Calculated properties

According to r2SCAN, SrNi4P12 in Im-3 has a magnetic moment of 0.00 μB/atom.